crystal, case, functional, result
gaseous CH3GeNO (SMILES O=C=[N][GeH3]), "from the crystal with space group Pnma, 4 formula units per primitive cell", rev-vdW-DF2, dipole moment 3.13 D; mean Ge-N bond length 1.846 Å
gaseous YCl2(SH), name: dichloro(sulfanyl)yttrium, ωB97M-V without VV10//ωB97X-D3(BJ), dipole moment 0.47 D